{"compound": "In₂RuZr₆", "space_group": "P6̄2m", "method": "PBEsol", "calculated band gap [eV]": 0.00}